compound; theory; remark; result
loss of H⁺ from the neutral complex [MoO2Cl2(H2O)2] to give [MoO2Cl2(OH)(H2O)]⁻ in water; PBE0-D3(BJ)/SMD//B3LYP-D4 with 12 explicit outer waters; "the same calculation in ωB97M-V/SMD missed its lab check; the method's mean absolute error on like measurements is 2.2 log units"; pKa at 25 °C -0.2
pseudomorphic Ti on clean TaC(100); rev-vdW-DF2; the same calculation in r2SCAN+rVV10 missed its lab check on wetting; "energy per atom to add monolayer 1 from the unstrained bulk metal (negative if it wets) -0.03 eV; energy per atom to add monolayer 2 from the unstrained bulk metal -0.23 eV; energy per atom to add monolayer 3 from the unstrained bulk metal 0.12 eV; change in surface energy from the first monolayer, against the bulk metal -0.04 J/m²; binding energy per atom of the first monolayer against free atoms (positive if bound) 5.41 eV"
gas-phase DEA reaction SiOCl2 + e⁻ → SiOCl⁻ + Cl; CCSD(T)//ωB97X-D3(BJ); not checked against measurements; thermochemical threshold energy at 0 K 1.14 eV
step in which surface-bound cyclopentadienyl reacts with one O adatom to leave the CCHCHCHCH ring and OH bound to Co(0001); harmonic transition-state theory on r2SCAN+rVV10//rev-vdW-DF2; the same calculation in rev-vdW-DF2 missed its lab check on barriers; "log10 of the forward rate constant in s⁻¹ (200 °C, per site at unit coverages) 1.5; log10 of the forward rate constant in s⁻¹ (300 °C, per site at unit coverages) 3.5; log10 of the forward rate constant in s⁻¹ (400 °C, per site at unit coverages) 5.0; log10 of the backward rate constant in s⁻¹ (300 °C, per site at unit coverages) 10.0"